Computed values

alpha-copper pyroarsenate was studied in r2SCAN, where its net magnetic moment equals 0.00 μB/atom.